Computed values

* amorphous In-Zn-O with In:Zn = 1:1, O atom (bonded to 3 In and 1 Zn; 3.99 Å from the defect) at interstitial H (charge +1; as a hydroxyl; nearest metals Zn at 2.5 Å, In at 2.6 Å, In at 2.6 Å, In at 2.7 Å and In at 3.1 Å): LAK on r²SCAN geometries (remark: such values missed their lab check; a learned potential made the glass; includes a lasting rearrangement of the glass) C_Q(¹⁷O) 2.08 MHz
* amorphous Ga-Zn oxide (Ga:Zn = 1:1), O atom (bonded to 2 Ga and 2 Zn; to 2 Ga and 1 Zn without the defect; 2.99 Å from the defect) at an O vacancy holding one H (charge +1; as H on metal; the missing O was bonded to 2 Ga and 1 Zn; nearest metals Ga at 1.8 Å, Ga at 2.7 Å, Zn at 3.0 Å, Zn at 3.5 Å and Ga at 3.6 Å): LAK on r²SCAN geometries (remark: such values missed their lab check; a learned potential made the glass) C_Q(¹⁷O) 2.32 MHz
* amorphous In-Ga-O with In:Ga = 1:5, O atom (bonded to 1 In and 2 Ga; 2.90 Å from the defect) at an O vacancy (charge 0; the missing O was bonded to 1 In and 2 Ga; nearest metals Ga at 1.5 Å, In at 1.8 Å, Ga at 2.3 Å, Ga at 3.2 Å and Ga at 3.4 Å): HSE06 on r²SCAN geometries (remark: such values missed their lab check; a learned potential made the glass) C_Q(¹⁷O) 5.22 MHz
* amorphous In-Zn oxide (In:Zn = 1:3), O atom (bonded to 1 In and 3 Zn; 3.49 Å from the defect) at interstitial H (charge -1; as H on metal; nearest metals Zn at 1.6 Å, Zn at 1.7 Å, In at 3.0 Å, Zn at 3.0 Å and In at 3.1 Å): r²SCAN (remark: such values missed their lab check; a learned potential made the glass; the structure isn't a minimum in HSE06; usually not the lowest form at this charge) C_Q(¹⁷O) 3.05 MHz, η (EFG) 0.59
* amorphous Ga-Zn-O with Ga:Zn = 5:1, O atom (neighbours Ga at 1.89 Å (which has 3 O), Ga at 1.98 Å (5 O), Ga at 2.06 Å (5 O); 3.02 Å from the defect) at an O vacancy (charge 0; the missing O was bonded to 3 Ga and 1 Zn; nearest metals Ga at 1.4 Å, Ga at 1.8 Å, Zn at 2.6 Å, Ga at 2.8 Å and Ga at 3.5 Å): r²SCAN (remark: such values missed their lab check; a learned potential made the glass; includes a lasting rearrangement of the glass; the sign means little, as η is near 1) C_Q(¹⁷O) 3.92 MHz, η (EFG) 1
* amorphous InGaZnO$_4$ with a low mass density of 5.24 g cm⁻³, O atom (bonded to 1 In, 1 Ga and 2 Zn; 3.52 Å from the defect) at an O vacancy with one H 2.3 Å away (charge +1; as H on metal; the missing O was bonded to 1 In, 1 Ga and 1 Zn; the metals nearest to the vacant site are In at 2.1 Å, Zn at 2.4 Å, Ga at 3.3 Å, In at 3.5 Å and Zn at 3.7 Å): LAK on r²SCAN geometries (remark: such values missed their lab check; a learned potential made the glass; includes a lasting rearrangement of the glass) C_Q(¹⁷O) 2.60 MHz
* amorphous In-Ga-O with In:Ga = 2:1, O atom (bonded to 3 In and 1 Ga; 2.59 Å from the defect) at an O vacancy (charge 0; the missing O was bonded to 2 In and 2 Ga; nearest metals In at 1.8 Å, Ga at 1.8 Å, In at 2.1 Å, Ga at 2.3 Å and Ga at 3.7 Å): LAK on r²SCAN geometries (remark: such values missed their lab check; a learned potential made the glass) C_Q(¹⁷O) 3.80 MHz
* amorphous In-Ga-O with In:Ga = 3:1, O atom (bonded to 3 In and 1 Ga at 1.93 to 2.24 Å), defect-free, melt-quenched sample 5: LAK on r²SCAN geometries (remark: such values missed their lab check; a learned potential made the glass) C_Q(¹⁷O) 2.33 MHz
* amorphous In-Ga-Zn-O (In:Ga:Zn = 2:3:1), O atom (bonded to 1 In, 1 Ga and 1 Zn; 3.28 Å from the defect) at an O vacancy (charge 0; the missing O was bonded to 1 In and 2 Ga; nearest metals Ga at 1.5 Å, In at 1.9 Å, Ga at 2.4 Å, Ga at 3.3 Å and Ga at 3.7 Å): LAK on r²SCAN geometries (remark: such values missed their lab check; a learned potential made the glass) C_Q(¹⁷O) 4.26 MHz
* amorphous In-Ga-Zn-O (In:Ga:Zn = 2:1:3), O atom (bonded to 2 In and 2 Zn; 3.50 Å from the defect) at an O vacancy holding one H (charge -1; as H on metal; the missing O was bonded to 3 In; nearest metals In at 2.1 Å, In at 2.6 Å, In at 2.6 Å, Ga at 2.6 Å and Ga at 3.1 Å): r²SCAN (remark: such values missed their lab check; a learned potential made the glass; the structure isn't a minimum in HSE06; it may ionize in a larger cell; metals trap two of the electrons, and in HSE06 such forms are almost never as stable as charge +1) C_Q(¹⁷O) 1.67 MHz, η (EFG) 0.56
* amorphous In-Ga-Zn-O (In:Ga:Zn = 3:2:1), O atom (bonded to 4 In at 2.14 to 2.18 Å), defect-free, melt-quenched sample 3: r²SCAN with semicore states (remark: such values missed their lab check; a learned potential made the glass) C_Q(¹⁷O) -2.57 MHz
* amorphous In-Ga-O with In:Ga = 1:2, O atom (bonded to 3 Ga; 3.06 Å from the defect) at interstitial H (charge -1; as a hydroxyl; nearest metals Ga at 2.4 Å, Ga at 2.5 Å, Ga at 2.5 Å, In at 2.9 Å and Ga at 3.2 Å): LAK on r²SCAN geometries (remark: such values missed their lab check; a learned potential made the glass; metals trap two of the electrons, and in HSE06 such forms are almost never as stable as charge +1) C_Q(¹⁷O) 5.12 MHz
* amorphous Ga-Zn oxide (Ga:Zn = 2:1), O atom (bonded to 1 Ga and 3 Zn; 2.74 Å from the defect) at an O vacancy holding two H (charge 0; as two H on metals; the missing O was bonded to 2 Ga and 2 Zn; nearest metals Ga at 2.2 Å, Ga at 2.4 Å, Zn at 2.5 Å, Zn at 2.6 Å and Ga at 3.6 Å): r²SCAN (remark: such values missed their lab check; a learned potential made the glass) C_Q(¹⁷O) -2.23 MHz, η (EFG) 0.69
* amorphous In-Zn oxide (In:Zn = 1:2), O atom (bonded to 1 In and 3 Zn at 1.99 to 2.11 Å), defect-free, quenched sample 4: r²SCAN with semicore states (remark: such values missed their lab check; a learned potential made the glass; the sign means little, as η is near 1) C_Q(¹⁷O) 2.64 MHz
* amorphous In$_2$O$_3$, O atom (bonded to 4 In; 3.93 Å from the defect) at interstitial H (charge +1; as a hydroxyl; nearest metals In at 2.5 Å, In at 2.6 Å, In at 2.7 Å, In at 2.8 Å and In at 2.9 Å): LAK on r²SCAN geometries (remark: such values missed their lab check; a learned potential made the glass) C_Q(¹⁷O) -2.72 MHz
* amorphous In-Zn-O with In:Zn = 2:1, O atom (bonded to 3 In and 1 Zn; 3.51 Å from the defect) at an O vacancy holding two H (charge 0; as two H on metals; the missing O was bonded to 4 In; nearest metals In at 1.9 Å, In at 2.1 Å, In at 2.4 Å, In at 2.6 Å and In at 3.4 Å): LAK on r²SCAN geometries (remark: such values missed their lab check; a learned potential made the glass) C_Q(¹⁷O) -2.20 MHz
* amorphous In-Ga-Zn oxide (In:Ga:Zn = 1:4:1), O atom (bonded to 2 Ga and 1 Zn; 3.65 Å from the defect) at an O vacancy holding two H (charge +2; as one H on metal and a hydroxyl; the missing O was bonded to 1 In, 1 Ga and 1 Zn; nearest metals Ga at 2.1 Å, Zn at 2.2 Å, In at 2.7 Å, Ga at 2.8 Å and Zn at 3.1 Å): LAK on r²SCAN geometries (remark: such values missed their lab check; a learned potential made the glass) C_Q(¹⁷O) 5.04 MHz
* amorphous In-Ga-Zn-O (In:Ga:Zn = 1:2:1), O atom (bonded to 1 Ga and 2 Zn; 2.74 Å from the defect) at interstitial H (charge -1; as H on metal; nearest metals Ga at 1.6 Å, In at 2.1 Å, Zn at 2.9 Å, Zn at 3.4 Å and Zn at 3.4 Å): HSE06 on r²SCAN geometries (remark: such values missed their lab check; a learned potential made the glass; usually not the lowest form at this charge; includes a lasting rearrangement of the glass) C_Q(¹⁷O) 6.16 MHz
* amorphous In-Ga-Zn-O (In:Ga:Zn = 1:1:4), O atom (bonded to 1 In, 1 Ga and 2 Zn; 3.78 Å from the defect) at interstitial H (charge +1; as a hydroxyl; nearest metals Zn at 2.3 Å, Ga at 2.4 Å, Zn at 2.5 Å, Ga at 2.6 Å and Zn at 3.1 Å): LAK on r²SCAN geometries (remark: such values missed their lab check; a learned potential made the glass; includes a lasting rearrangement of the glass) C_Q(¹⁷O) 3.49 MHz
* amorphous In-Ga-Zn-O (In:Ga:Zn = 10:1:1), O atom (bonded to 3 In and 1 Zn; 3.21 Å from the defect) at an O vacancy (charge 0; the missing O was bonded to 3 In and 1 Zn; nearest metals In at 2.1 Å, In at 2.1 Å, Zn at 2.6 Å, In at 2.9 Å and Zn at 3.7 Å): HSE06 on r²SCAN geometries (remark: such values missed their lab check; a learned potential made the glass) C_Q(¹⁷O) 3.28 MHz
* amorphous In-Ga-Zn-O (In:Ga:Zn = 5:1:6), O atom (bonded to 1 In and 3 Zn; 3.43 Å from the defect) at an O vacancy holding one H (charge +1; as H on metal; the missing O was bonded to 1 In and 2 Zn; nearest metals Zn at 1.9 Å, Zn at 2.0 Å, In at 2.3 Å, Zn at 2.8 Å and Zn at 3.1 Å): HSE06 on r²SCAN geometries (remark: such values missed their lab check; a learned potential made the glass; includes a lasting rearrangement of the glass) C_Q(¹⁷O) 2.21 MHz
* amorphous In-Zn-O with In:Zn = 5:1, O atom (bonded to 4 In; 2.98 Å from the defect) at an O vacancy (charge 0; the missing O was bonded to 3 In; nearest metals In at 1.8 Å, In at 1.9 Å, In at 2.4 Å, Zn at 3.0 Å and In at 3.8 Å): HSE06 on r²SCAN geometries (remark: such values missed their lab check; a learned potential made the glass) C_Q(¹⁷O) 2.54 MHz
* amorphous Ga-Zn-O with Ga:Zn = 1:5, O atom (bonded to 4 Zn; 2.42 Å from the defect) at an O vacancy holding one H (charge -1; as H on metal; the missing O was bonded to 1 Ga and 3 Zn; nearest metals Ga at 1.7 Å, Zn at 1.8 Å, Zn at 2.3 Å, Zn at 2.6 Å and Zn at 3.1 Å): r²SCAN (remark: such values missed their lab check; a learned potential made the glass; it may ionize in a larger cell; metals trap two of the electrons, and in HSE06 such forms are almost never as stable as charge +1; the sign means little, as η is near 1) C_Q(¹⁷O) 1.37 MHz, η (EFG) 0.96
* amorphous In-Zn-O with In:Zn = 1:5, O atom (bonded to 2 In and 2 Zn; 2.47 Å from the defect) at an O vacancy holding two H (charge 0; as two H on metals; the missing O was bonded to 2 In and 2 Zn; nearest metals Zn at 1.9 Å, In at 2.2 Å, In at 2.5 Å, Zn at 2.7 Å and Zn at 3.6 Å): LAK on r²SCAN geometries (remark: such values missed their lab check; a learned potential made the glass) C_Q(¹⁷O) 2.52 MHz
* amorphous In-Ga-Zn-O (In:Ga:Zn = 4:1:1), O atom (bonded to 3 In; 2.96 Å from the defect) at an O vacancy holding one H (charge +1; as H on metal; the missing O was bonded to 2 In and 1 Ga; nearest metals Ga at 1.7 Å, In at 2.4 Å, In at 2.6 Å, In at 3.3 Å and In at 3.6 Å): r²SCAN (remark: such values missed their lab check; a learned potential made the glass) C_Q(¹⁷O) 4.92 MHz, η (EFG) 0.62
* amorphous Ga-Zn-O with Ga:Zn = 1:2, O atom (bonded to 1 Ga and 3 Zn; 3.97 Å from the defect) at an O vacancy (charge 0; the missing O was bonded to 1 Ga and 3 Zn; nearest metals Zn at 1.4 Å, Ga at 1.7 Å, Zn at 1.9 Å, Zn at 2.4 Å and Zn at 3.4 Å): HSE06 on r²SCAN geometries (remark: such values missed their lab check; a learned potential made the glass) C_Q(¹⁷O) 2.88 MHz
* amorphous In-Ga-Zn-O (In:Ga:Zn = 3:1:1), O atom (bonded to 1 In, 2 Ga and 1 Zn; 3.68 Å from the defect) at an O vacancy with one H 3.6 Å away (charge -1; as H on metal; the missing O was bonded to 2 In and 1 Zn; the metals nearest to the vacant site are In at 1.6 Å, In at 2.1 Å, In at 2.2 Å, Zn at 2.6 Å and Zn at 3.1 Å): HSE06 on r²SCAN geometries (remark: such values missed their lab check; a learned potential made the glass; it may ionize in a larger cell; metals trap two of the electrons, and in HSE06 such forms are almost never as stable as charge +1) C_Q(¹⁷O) -2.52 MHz
* amorphous In-Ga-Zn-O (In:Ga:Zn = 2:1:2), O atom (bonded to 1 In, 1 Ga and 2 Zn; to 1 In and 2 Zn without the defect; 3.44 Å from the defect) at interstitial H (charge +1; as a hydroxyl; nearest metals Zn at 2.3 Å, Ga at 2.5 Å, Zn at 2.5 Å, In at 2.7 Å and Ga at 2.9 Å): HSE06 on r²SCAN geometries (remark: such values missed their lab check; a learned potential made the glass) C_Q(¹⁷O) 2.53 MHz
* amorphous In-Ga oxide (In:Ga = 1:1), O atom (bonded to 2 In and 2 Ga; 3.62 Å from the defect) at interstitial H (charge +1; as a hydroxyl; nearest metals In at 2.5 Å, Ga at 2.5 Å, Ga at 2.7 Å, Ga at 3.1 Å and Ga at 3.1 Å): LAK on r²SCAN geometries (remark: such values missed their lab check; a learned potential made the glass; includes a lasting rearrangement of the glass) C_Q(¹⁷O) -2.02 MHz
* amorphous Ga2O3, O atom (bonded to 3 Ga; 2.88 Å from the defect) at an O vacancy holding two H (charge +2; as one H on metal and a hydroxyl; the missing O was bonded to 3 Ga; nearest metals Ga at 1.7 Å, Ga at 2.1 Å, Ga at 2.9 Å, Ga at 3.3 Å and Ga at 3.4 Å): HSE06 on r²SCAN geometries (remark: such values missed their lab check; a learned potential made the glass) C_Q(¹⁷O) 5.78 MHz
* amorphous In-Ga-Zn-O (In:Ga:Zn = 1:3:6), O atom (bonded to 1 In, 1 Ga and 1 Zn; 3.35 Å from the defect) at an O vacancy holding two H (charge +2; as one H on metal and a hydroxyl; the missing O was bonded to 3 In and 1 Zn; nearest metals In at 2.2 Å, In at 2.4 Å, Zn at 2.5 Å, In at 3.1 Å and In at 3.2 Å): r²SCAN (remark: such values missed their lab check; a learned potential made the glass) C_Q(¹⁷O) 4.36 MHz, η (EFG) 0.85